PbSrTi2O6 (P4/mmm) by PBE -> lattice parameter a 3.951 angstrom, c 7.909 angstrom, theoretical density 6.543 g cm⁻³, mean nearest-neighbor separation 2.134 angstrom
orthorhombic cadmium metastannate by PBEsol -> lattice parameter a 5.587 angstrom, cell parameter along the b axis 7.903 angstrom, c 5.469 angstrom, theoretical density 7.677 g cm⁻³, mean nearest-neighbor separation 2.102 angstrom; vs experiment: a = 7.8 Å (distorted perovskite, pseudocubic cell, on the paper's own axes), density 7.615 g/cm³ (perovskite type, X-ray cell volume)
ordered Cd0.75Zn0.25Se0.25Te0.75 (R3m), at p = 1 GPa by r2SCAN -> lattice parameter a 4.447 angstrom, c 43.80 angstrom, theoretical density 5.740 g cm⁻³, mean nearest-neighbor separation 2.683 angstrom, min. Te–1NN distance 2.629 angstrom, longest Te–X distance (X = first-shell neighbor) 2.823 angstrom
AuInTe2 (P-6m2), at p = 1 GPa by LDA -> lattice parameter a 4.591 angstrom, c 20.96 angstrom, theoretical density 7.381 g cm⁻³, mean nearest-neighbor separation 2.743 angstrom, min. Au–1NN distance 2.651 angstrom, longest Au–X distance (X = first-shell neighbor) 2.888 angstrom